First-principles data

protactinium diphosphide in P4/nmm | r2SCAN meta-GGA | atomic volume 19.6 Å3/atom
Ac2CdBr8 in C2/m | r2SCAN+rVV10 | atomic volume 32.9 Å3/atom
Rb2NaBiAt6 in Fm-3m | r2SCAN+rVV10 | atomic volume 48.7 Å3/atom
Y3.75Lu1.25Ge3 in P63/mcm, randomly substituted solid solution | r2SCAN meta-GGA | atomic volume 24.6 Å3/atom